[DD-PBE0 on HSE06 geometries] HZO (Pc), (Al(Zr) + Sc(Hf)) complex, polar orthorhombic phase, Hf and Zr in alternate (001) planes, charge -1, spin 1/2, about C1 symmetry, nucleus: Zr with 7 O at 2.01 to 2.41 Å, 2.41 Å from the atom with the most spin (remark: this charge is never the stable one; the isotropic part lacks core polarization): b(⁹¹Zr) (axial hf coupling, A∥ = a + 2b) = 0.23 MHz
[r2SCAN on HSE06 geometries] baddeleyite (zirconium dioxide), (Cl(O) + Hf(Zr)) complex, charge 0, spin 1/2, on the O site with 3 Zr at a mean 2.09 Å, about C1 symmetry, nucleus: Zr with 7 O at 2.06 to 2.29 Å, 5.58 Å from the atom with the most spin (remark: hardly checked against measurements for such a metal; the orbital term is left out, and may be large; the isotropic part lacks core polarization; in a test radical the isotropic part was over 25% off the all-electron value): b(⁹¹Zr) (axial hf coupling, A∥ = a + 2b) = 0.34 MHz
[DD-PBE0 on HSE06 geometries] ferroelectric orthorhombic hafnia, (Si(Hf) + Zr(Hf)) complex, charge +1, spin 1/2, about C1 symmetry, nucleus: Zr with 7 O at 2.00 to 2.71 Å, part of the defect, 2.71 Å from the atom with the most spin (remark: the electron may be partly the host's own; the isotropic part lacks core polarization): b(⁹¹Zr) (axial hf coupling, A∥ = a + 2b) = -0.45 MHz
[hybrid DFT (HSE06)] aluminum nitride, Zr(Al), charge 0, spin 1/2, about Cs symmetry, nucleus: Zr with 5 N at 2.06 to 2.74 Å, part of the defect and with the most spin (remark: hardly checked against measurements for such a metal; the orbital term is left out, and may be large; the isotropic part lacks core polarization): b(⁹¹Zr) (axial hf coupling, A∥ = a + 2b) = 18.7 MHz
[hybrid DFT (HSE06)] zirconium silicate (I4_1/amd), F(O), charge 0, spin 1/2, about Cs symmetry, nucleus: Zr with 8 O at 2.12 to 2.31 Å, 3.63 Å from the atom with the most spin (remark: hardly checked against measurements for such a metal; this charge is never the stable one; the orbital term is left out, and may be large; the isotropic part lacks core polarization): b(⁹¹Zr) (axial hf coupling, A∥ = a + 2b) = -0.72 MHz